Calculations on Ba3As2Bi in P-62m with WC (remark: doubtful: it includes the strain energy of another functional's geometry) yield a ΔE_f of -1.00 eV atom⁻¹. Calculations on Ti substituting for Y in Mg2YAg in Cmcm (1 in 8) with PET-OMat-S (machine-learned potential) yield a substitution energy of 1.63 eV. Calculations on an iridium dopant on a zirconium site (IrZr) in AlB2-type ZrB2 (sublattice concentration 1/8) with PBEsol yield a substitution energy of 4.95 eV. Calculations on a gallium dopant on a silicon site (GaSi) in PtSi2 in Pnnm (sublattice concentration 1/16) with PBEsol yield a substitution energy of 0.29 eV. With PBEsol, we obtain for a bismuth dopant on a selenium site (BiSe) in Ni3Se4O10Cl2 in C2/m (sublattice concentration 1/8) (remark: not the ground state) a substitution energy of -0.26 eV. With BEEF-vdW, we obtain for a zirconium dopant on an indium site (ZrIn) in D019 InTi3 (25% Zr doping) a density of electronic states g(E) within roughly 0.4 eV on either side of the Fermi level of 1.312 states/eV per atom. Calculations on Al2InGa5As7Sb in Pm with SCAN+rVV10 yield a theoretical band-gap energy of 0.00 eV. Calculations on a neutral missing zinc atom (VZn) (site 1 of 3) in Zn4AgBa2Ge3 in P-4m2 (40-atom supercell, referenced to the pure elements) with PBEsol yield a formation energy E_f of 1.05 eV. With PET-OMat-S (machine-learned potential), we obtain for Au3Bi5Sb in P31m an elastic stiffness coefficient c44 of 14.48 GPa, a Poisson's ratio (Voigt–Reuss–Hill average) of 0.404, a longitudinal sound velocity v_l (polycrystalline) of 2.510 km s⁻¹, an isotropic aggregate V_S of 1.008 km s⁻¹ and a Debye temperature from elastic constants of 113.0 K. With r2SCAN, we obtain for Sn2CuSb3 in Cc a density of electronic states g(E) within roughly 0.4 eV on either side of the Fermi level of 0.119 states/eV per atom. With LDA, we obtain for an indium dopant on a silicon site (InSi) in SnMg2SiN4 in I-42m (sublattice concentration 1/5) (remark: doubtful: it includes the strain energy of another functional's geometry) a substitution energy of 5.26 eV. With LDA, we obtain for a neutral missing silicon atom (VSi) (site 3 of 3) in Ge4Si3 in I-4m2 (supercell of 28 atoms, under silicon-rich conditions) (remark: doubtful: it includes the strain energy of another functional's geometry) a formation energy E_f of 2.70 eV. With HSE06, we obtain for Rh7Nb3 in C2/m (remark: doubtful: it includes the strain energy of another functional's geometry) a ΔE_f of -0.67 eV atom⁻¹. With PET-OMAD-S (machine-learned potential), we obtain for MoTa4 in I4/mmm a ΔE_f of -0.08 eV atom⁻¹. Calculations on a neutral missing tungsten atom (VW) in CuWTi2 in P4/mmm (32-atom supercell) with r2SCAN yield a maximum displacement of a host atom from its unrelaxed position of 0.092 angstrom. Calculations on GaFeMn(110) surface in I4mm (slab thickness = 3.7 Å) with r2SCAN (remark: doubtful) yield a workfunction of 4.10 eV.